Within HSE06 ΔSCF on r2SCAN geometries, an O atom (neighbours Ga at 1.83 Å (which has 5 O), Zn at 1.90 Å (4 O), Zn at 1.91 Å (4 O)) in amorphous InGaZnO4 of low density (5.53 g/cm³) (defect-free, quenched sample 7) (remark: not checked against measurements; a learned potential made the glass) is found to have a ΔE_B(O 1s) with respect to the pristine-film O average of -0.31 eV.

Within HSE06 ΔSCF on r2SCAN geometries, S on O's site next to a vacancy of Si in α-quartz SiO2 (space group P3221) (charge 0, atom: O with 2 Si at 1.63 to 1.78 Å, 1.7 Å from the defect) (remark: such values missed their lab check) is found to have an E_B(O 1s) − E_B(O 1s, perfect crystal) of -1.29 eV.

Within r2SCAN ΔSCF, an O atom (of a hydroxyl; neighbours In at 2.14 Å (which has 6 O), In at 2.19 Å (6 O); H at 0.979 Å; 0.98 Å from the defect) at interstitial H (charge -1; as a hydroxyl; nearest metals Zn at 2.2 Å, In at 2.4 Å, In at 2.6 Å, In at 2.7 Å and Ga at 3.0 Å) in amorphous 3:1:2 indium-gallium-zinc oxide (remark: a learned potential made the glass; metals trap two of the electrons, and in HSE06 such forms are almost never as stable as charge +1; without the cell's charged background, about 0.2 eV higher per unit of positive charge) is found to have a ΔE_B(O 1s) with respect to the pristine-film O average of 0.51 eV.

Within PBEsol ΔSCF on r2SCAN geometries, the vacancy–H complex (V_O–H_i) in cubic Y2O3 (charge -1, atom: O with 4 Y at 2.21 to 2.29 Å, 2.5 Å from the defect) (remark: such values missed their lab check) is found to have an E_B(O 1s) − E_B(O 1s, perfect crystal) of -0.34 eV.